DFT results

monoclinic Ge4PbSSeTe3 (space group Cm, no. 8) | HSE06 (remark: doubtful: it includes the strain energy of another functional's geometry) | energy relative to the composition-weighted average of PbGe4S2Te3 and PbGe4Se2Te3 in their Cm forms: 1.422 meV/atom